Formula	Case	Theory	Remark	Lower-bound log₁₀ uptake-rate ratio, oxidised Cu/SiO2, at 150 °C	Lower-bound log₁₀ uptake-rate ratio, oxidised Cu/SiO2, at 250 °C	Lower-bound log₁₀ uptake-rate ratio, oxidised Cu/SiO2, at 350 °C	log10 of the oxidized-Cu/SiO2 uptake rate ratio, upper limit, at 250 °C	log10 of the oxidized-Cu/SiO2 uptake rate ratio, upper limit, at 350 °C
Cu2O(100) with 5.6 bridging OH per nm² (a model of copper's native oxide) versus amorphous SiO2 with 4.1 OH per nm²	initial uptake of (1,3-cyclohexadiene)(p-cymene)ruthenium with no inhibitor, precursor at 10 Pa	transition-state theory on optB88-vdW//r2SCAN+rVV10 (no better than guessing on published processes)	r2SCAN+rVV10 missed its lab check on sticking probabilities; first steps on ideal surfaces, not a film's selectivity; one patch of a glass that a learned potential made; the limits are for a further step that takes 1 s or no time; the slab has a lower form; this approach missed its lab check on selectivity; uptake on SiO2 may be too low; uptake on oxidised Cu is rough	-8.4	-7.9	-7.1	-0.7	1.2